crystal	symmetry	theory	result
Cd3S2Te	Imm2	hybrid DFT (HSE06)	computed E_g 1.4 eV
Ca2ZnGa3Al4	P-4m2	DFT (r2SCAN)	DOS near E_F (about ±0.2 eV) 0.172 states/eV per atom